First-principles data

L12 TiNi3 in Pm-3m was studied in TPSS (remark: doubtful: the average over energy may be far from the value at the Fermi level itself, and can even change the other way), where its density of states within about 0.2 eV of the Fermi energy equals 0.501 states/eV per atom.
Mn4ZnGaN2 in No. 187 was studied in r²SCAN+rVV10, where its density of states within about 0.2 eV of the Fermi energy equals 0.441 states/eV per atom, its spin polarization near the Fermi level equals 0.02 % and its maximum local spin moment equals 3.075 μB.